* a single Cu adatom at an A step (with a square microfacet) of fcc Co(111): transition-state theory on r2SCAN+rVV10 with RPBE's prefactor (remark: this method missed its lab check on barriers) Γ$_{hop}$ per path for step descent at 25 °C 2.1 s⁻¹, Γ$_{hop}$ per path for step descent at 100 °C 520 s⁻¹, Γ$_{hop}$ per path for step descent at 250 °C 270000 s⁻¹, Γ$_{hop}$ per path for step descent at 400 °C 8.8e+06 s⁻¹